1. a-Si₃N₄ slab terminated by NH₂ (4.3 nm⁻²) and NH (4.3 nm⁻²), reaction [C2H2N3]* + Mo(CO)6 → [C2H2N3]Mo(CO)5* + CO at a full inhibitor layer of 1,2,4-triazole (bound by triazole + NH2* → C2H2N3* + NH3; 3.4 per nm²), less one molecule per cell,, 1.16 nm² cell, gas at 10 Pa: transition-state theory on ωB97M-V//r2SCAN+rVV10 (remark: not checked against measurements; its edge-sharing tetrahedra may be unusually reactive; one patch of a glass that a learned potential made; the slab has a lower form; with estimated vibrations) Arrhenius activation energy referenced to the adsorbed state at 250 °C 1.26 eV, decadic logarithm of the rate coefficient in s⁻¹ for reaction out of the adsorbed state at 250 °C 0.8, log10(k_−1/s⁻¹) for the reverse step at 250 °C 4.1, Ea,des of the gaseous product at 250 °C (Arrhenius) 0.21 eV, log10 of the desorption rate constant of the gaseous product in s⁻¹ at 250 °C 12.4, log10 γ (γ = reaction probability per collision) at 250 °C -9.1
2. clean TiN(100), reaction MoO2Cl2 → MoO2Cl* + Cl* at a full inhibitor layer of trichloro(propyl)silane (bound by Si(nPr)Cl3 → SiC3H7Cl2* + Cl*; 1.7 per nm²), less one molecule per cell,, 1.78 nm² cell, gas at 10 Pa: transition-state theory on r2SCAN+rVV10 (remark: not checked against measurements; its electronic state is in doubt; with estimated vibrations) Arrhenius activation energy referenced to the adsorbed state at 400 °C 1.16 eV, log10 of the forward prefactor in s⁻¹ at 400 °C, with the adsorbed state as the initial state 13.2, decadic logarithm of the rate coefficient in s⁻¹ for reaction out of the adsorbed state at 400 °C 4.6, log10(k_−1/s⁻¹) for the reverse step at 400 °C 10.9, log10 of the site-normalised forward rate (s⁻¹) at 400 °C, reverse step neglected 4.0